| formula | space group | functional | bulk elastic modulus [GPa] |
|---|---|---|---|
| orthorhombic TaNb$_{12}$Sb$_{3}$ | Pmmm | r2SCAN | 179 |